Computed values

Calculations on KSr2SbBr8 (P2/m) with r2SCAN+rVV10 yield a formation energy of -1.7 eV per atom.
Calculations on K3Cd2SbO6 (C2/m) with r2SCAN meta-GGA yield a formation energy of -1.6 eV per atom.
With r2SCAN meta-GGA, we obtain for La4Y5 (I4/mmm) a formation energy of 0.0 eV per atom.
When WSe2 (P63/mmc) is measured, the formation enthalpy is -190.2 kJ/mol (298.15 K, third-law evaluation of vapour pressures at 1173-1423 K, uncertainty 10 kJ/mol, Knudsen effusion). Calculations on WSe2 (tungsten(IV) selenide) (C2/m) with r2SCAN+rVV10 yield a formation energy of -0.5 eV per atom.
Calculations on La3Au2Zn2Si4 (Immm) with r2SCAN meta-GGA yield a formation energy of -0.8 eV per atom.
With r2SCAN meta-GGA, we obtain for InCr5S8 (P1) a formation energy of -1.0 eV per atom.
Calculations on ScTiCu (P4/nmm) with r2SCAN meta-GGA yield a formation energy of -0.1 eV per atom.
Calculations on K2BiGaI6 (R3) with r2SCAN+rVV10 yield a formation energy of -0.9 eV per atom.
Calculations on Cu6GeWSe8 (P63mc) with r2SCAN meta-GGA yield a formation energy of -0.4 eV per atom.
Calculations on Sc2Co3Al (R-3m) with r2SCAN meta-GGA yield a formation energy of -0.4 eV per atom.
Calculations on La4Pd12Ag (Im-3m) with r2SCAN meta-GGA yield a formation energy of -0.8 eV per atom.
With r2SCAN+U, we obtain for PuS2O9 (P-1) a formation energy of -1.9 eV per atom.
With r2SCAN meta-GGA, we obtain for KGaGe (P-6m2) a formation energy of -0.3 eV per atom.
With r2SCAN meta-GGA, we obtain for K3Ag2O4 (Cmcm) a formation energy of -0.9 eV per atom.
Calculations on TaRhPt3 (C2/c) with r2SCAN meta-GGA yield a formation energy of -0.6 eV per atom.
Calculations on LaNiGa2 (Cmmm) with r2SCAN meta-GGA yield a formation energy of -0.7 eV per atom.
With r2SCAN meta-GGA, we obtain for NiIr5Zn6 (Cmmm) a formation energy of -0.2 eV per atom.
With r2SCAN+rVV10, we obtain for Cu2Se3O6 (P-1) a formation energy of -0.6 eV per atom.
Calculations on CsLiMo3O10 (Pnma) with r2SCAN meta-GGA yield a formation energy of -2.2 eV per atom.
With r2SCAN+U, we obtain for Na3WF7 (Cm) a formation energy of -2.9 eV per atom.
With r2SCAN meta-GGA, we obtain for TiNb2Te4 (C2/m) a formation energy of -0.7 eV per atom.
Calculations on RbRaAsS4 (P21/m) with r2SCAN+rVV10 yield a formation energy of -1.2 eV per atom.
With r2SCAN meta-GGA, we obtain for Hf4RhZn3 (P4/mmm) a formation energy of -0.4 eV per atom.
Calculations on Sr2YScS4 (P2/m) with r2SCAN meta-GGA yield a formation energy of -2.3 eV per atom.
Calculations on Y6GeTe3S2 (C2/m) with r2SCAN+rVV10 yield a formation energy of -1.8 eV per atom.
Calculations on Zr5Ga (P4/mmm) with r2SCAN meta-GGA yield a formation energy of -0.1 eV per atom.
Calculations on Rb5RuO4 (P4/nmm) with r2SCAN+rVV10 yield a formation energy of -1.2 eV per atom.
With r2SCAN meta-GGA, we obtain for HfZrIr (Pnma) a formation energy of -0.8 eV per atom.
With r2SCAN meta-GGA, we obtain for TaV2Al (P4/mmm) a formation energy of -0.3 eV per atom.
Calculations on Ba5YS6 (C2/m) with r2SCAN+rVV10 yield a formation energy of -2.4 eV per atom.
Calculations on Y4Ni2C5 (Pmm2) with r2SCAN meta-GGA yield a formation energy of -0.5 eV per atom.
Calculations on Mg2RhIn5 (Cmcm) with r2SCAN meta-GGA yield a formation energy of -0.2 eV per atom.